DFT-r2SCAN gives interstitial H near the interface of amorphous Hf0.5Zr0.5O2 on amorphous SiO2 (1.3 Å into the amorphous SiO2 from interface 1, bonded to 1 O at charge +1, bonded to 1 Si at charge -1) (remark: one site in one model; a metastable level in HSE06; the H stays a proton, with its electrons on the stack's own atoms; its depth differs with its charge; the same calculation in HSE06 missed its lab check) a transition level above valence band of amorphous Hf0.5Zr0.5O2 (0/-1) of 1.56 eV.